DFT results

r²SCAN gives an O atom (bonded to 3 In and 1 Ga; 2.67 Å from the defect) at an O vacancy (charge +2; the missing O was bonded to 3 In and 1 Ga; nearest metals Ga at 2.1 Å, In at 2.3 Å, In at 2.4 Å, In at 2.5 Å and Zn at 3.1 Å) in amorphous InGaZnO4 (remark: such values missed their lab check; a learned potential made the glass; includes a lasting rearrangement of the glass) a ¹⁷O quadrupole coupling constant (C_Q) of 2.52 MHz and an EFG tensor asymmetry of 0.89.